Q: What does r²SCAN give for EuAu₅ in P6/mmm?
A: The reflectance (450 nm) is 46 %, the reflectance (550 nm) is 59 %, the reflectance (633 nm) is 61 % and the reflectance (650 nm) is 61 %.

Q: What does r2SCAN+rVV10 give for Y₈GeP₃Te₄ in R3̄m?
A: The reflectance (450 nm) is 31 %, the reflectance (550 nm) is 28 %, the reflectance (633 nm) is 30 % and the reflectance (650 nm) is 31 %.

Q: What does r2SCAN+rVV10 give for Ag2Sb3Te3Se2 in I4/mmm?
A: The reflectance (450 nm) is 67 %, the reflectance (550 nm) is 68 %, the reflectance (633 nm) is 67 % and the reflectance (650 nm) is 67 %.

Task: estimate the r²SCAN result for ZrNb₄Mn₅ in P4/mmm.
Answer: reflectance (450 nm) 58 %, reflectance (550 nm) 57 %, reflectance (633 nm) 59 % and reflectance (650 nm) 59 %